DFT results

## α-NaCoO2
r2SCAN+rVV10 results
theoretical density: 5.15 g cm⁻³
E_compound − E_competing phases: -59 meV/atom
atomization energy per atom: 4.59 eV/atom

## MgCuAs (F-43m)
r²SCAN results
theoretical density: 5.35 g cm⁻³
atomization energy per atom: 3.22 eV/atom
DOS at E_F: 0.015 per eV per atom

## AcMgI5 (P2/m)
r2SCAN+rVV10 results
theoretical density: 4.96 g cm⁻³
E_compound − E_competing phases: 90 meV/atom
atomization energy per atom: 3.33 eV/atom

## LiZnAlF6 (P2)
r²SCAN results
theoretical density: 3.97 g cm⁻³
E_compound − E_competing phases: 31 meV/atom
atomization energy per atom: 4.59 eV/atom

## LaNiGa2 (Cmcm)
r²SCAN results
theoretical density: 7.26 g cm⁻³
E_compound − E_competing phases: 27 meV/atom
atomization energy per atom: 4.21 eV/atom
DOS at E_F: 0.49 per eV per atom

## SrZnCl4 (I41/a)
r2SCAN+rVV10 results
theoretical density: 3.28 g cm⁻³
E_compound − E_competing phases: -9 meV/atom
atomization energy per atom: 3.67 eV/atom

## CrBe (P4/mmm)
GGA-PBE results
theoretical density: 5.10 g cm⁻³
E_compound − E_competing phases: 215 meV/atom
atomization energy per atom: 3.88 eV/atom
DOS at E_F: 0.57 per eV per atom

## V9Pt (P4/m)
GGA-PBE results
theoretical density: 8.00 g cm⁻³
E_compound − E_competing phases: 2 meV/atom
atomization energy per atom: 5.59 eV/atom
DOS at E_F: 0.99 per eV per atom

## PtPb (P63/mmc)
r2SCAN+rVV10 results
theoretical density: 15.22 g cm⁻³
E_compound − E_competing phases: -62 meV/atom
atomization energy per atom: 4.90 eV/atom
DOS at E_F: 0.45 per eV per atom

## SrBr2·2H2O (C2/c)
r2SCAN+rVV10 results
theoretical density: 3.61 g cm⁻³
E_compound − E_competing phases: -3 meV/atom
atomization energy per atom: 3.77 eV/atom

## MgAu8 (P-31m)
r²SCAN results
theoretical density: 16.92 g cm⁻³
E_compound − E_competing phases: 10 meV/atom
atomization energy per atom: 3.41 eV/atom
DOS at E_F: 0.27 per eV per atom

## Ta2NbBi (P4/nmm)
r2SCAN+rVV10 results
theoretical density: 13.07 g cm⁻³
E_compound − E_competing phases: 5 meV/atom
atomization energy per atom: 6.52 eV/atom
DOS at E_F: 0.78 per eV per atom

## Si3As2 (C2/m)
r²SCAN results
theoretical density: 3.42 g cm⁻³
E_compound − E_competing phases: 42 meV/atom
atomization energy per atom: 4.01 eV/atom

## NaBiGe2Cl14 (P-31c)
vdW-DF-cx results
theoretical density: 2.46 g cm⁻³
E_compound − E_competing phases: 63 meV/atom

## LiAlTiO4 (P4122)
r2SCAN+rVV10 results
theoretical density: 3.58 g cm⁻³
E_compound − E_competing phases: 39 meV/atom
atomization energy per atom: 6.24 eV/atom

## (H3O)Br (R3m)
r²SCAN results
theoretical density: 2.39 g cm⁻³
E_compound − E_competing phases: -32 meV/atom
atomization energy per atom: 3.05 eV/atom
expt.: density 2.497 g/cm³ (single crystal, 91 K, X-ray density, X-ray diffraction)